Calculated properties

| compound | method | remark | result |
|---|---|---|---|
| SnSe:Na ([Na] = 10^18.35 cm⁻³, growth temperature 330 °C, anion share 1) | HSE (33% exact exchange) defect energies in mass action | - | log10 p (cm^-3) 18.43; log₁₀ of the charge carried by compensating defects in e per cm³ 12.28; common logarithm of the solubility per cubic centimeter 18.92; dopant supersaturation -0.127 eV |
| SnS:Na (30% SnSe, [Na] = 10^19.6 cm⁻³, growth temperature 700 °C, anion share 1) | HSE (33% exact exchange) defect energies in mass action | - | log10 p (cm^-3) 19.86; common logarithm of the solubility per cubic centimeter 20.19; dopant supersaturation -0.202 eV |
| ZnTe:Li ([Li] = 10^16.65 cm⁻³, growth temperature 800 °C, anion share 0.2) | VASP (PBEsol) | - | log10 p (cm^-3) 17.85; thermal ionisation energy of the acceptor 0.0447 eV; log₁₀ of the charge carried by compensating defects in e per cm³ 14.14; dopant supersaturation -0.959 eV |
| BAs, doped with 10^18.45 cm⁻³ Be, grown at 900 °C with anion share 1 | Our DFT code (r2SCAN) | - | log10 p (cm^-3) 18.33; thermal ionisation energy of the acceptor 0.0464 eV; common logarithm of the solubility per cubic centimeter 19.52; dopant supersaturation -0.483 eV |
| Si:Tl ([Tl] = 10^15.3 cm⁻³) grown at 1100 °C | VASP (PBEsol with hybrid band edges) | - | log10 p (cm^-3) 15.27; thermal ionisation energy of the acceptor 0.143 eV; log₁₀ of the charge carried by compensating defects in e per cm³ 12.22; dopant supersaturation 0.231 eV |
| GaAs, doped with 10^19.8 cm⁻³ Mg, grown at 1000 °C with anion share 0.72 | VASP (PBEsol) | - | log10 p (cm^-3) 19.80; thermal ionisation energy of the acceptor 0.0202 eV; common logarithm of the solubility per cubic centimeter 20.04; dopant supersaturation -0.126 eV |
| 4H polytype of SiC containing 10^20.3 Al dopant atoms/cm³ after growth at 2100 °C in a 10^−1 bar hydrogen ambient with anion share 0.9 | VASP (PBEsol with hybrid band edges) | hydrogen from H2 or its compound with the anion, whichever gives it the lower chemical potential | log10 p (cm^-3) 17.87; thermal ionisation energy of the acceptor 0.354 eV; common logarithm of the solubility per cubic centimeter 20.22; dopant supersaturation 0.0602 eV |
| Ga-doped GeSi (10% Si, [Ga] = 10^20.15 cm⁻³) grown at 600 °C | VASP (PBEsol) | - | log10 p (cm^-3) 20.15; thermal ionisation energy of the acceptor 0.0107 eV; common logarithm of the solubility per cubic centimeter 20.73; dopant supersaturation -0.368 eV |